compound & symmetry & system & theory & remark & result \\
\hline
CaHg$_{2}$P$_{2}$ & I4/mmm & at the lattice parameters of CaHg$_{2}$As$_{2}$ & LDA & doubtful: it relaxed to a cell whose proportions differ from the given one's by over 8% & near-Fermi-level density of states (DOS, window half-width ≈ 0.2 eV) 0.472 states/eV per atom \\
monoclinic CoGe & C2/m & +2.4% biaxial strain in the (001) plane, other dimensions held & LDA & - & near-Fermi-level density of states (DOS, window half-width ≈ 0.2 eV) 0.575 states/eV per atom; average in-plane stress (tensile positive) 9.094 GPa \\